Simulation summary

[r2SCAN meta-GGA] orthorhombic Pb2Sb2O4BrCl (Amm2), +0.8% uniaxial strain along [001] (remark: without LO-TO splitting): top zone-centre optical mode = 571 cm-1
[PET-OMat-S+D3(BJ) (machine-learned potential)] Zn3Cd2In2S8 (F222), -3.6% biaxial strain in the (001) plane (remark: without LO-TO splitting): top zone-centre optical mode = 340 cm-1
[DFT-LDA] D03-ordered Fe3Al (remark: without LO-TO splitting): top zone-centre optical mode = 376 cm-1
[r2SCAN meta-GGA] tetragonal Rh2NiGe (P4/mmm) (remark: without LO-TO splitting): top zone-centre optical mode = 263 cm-1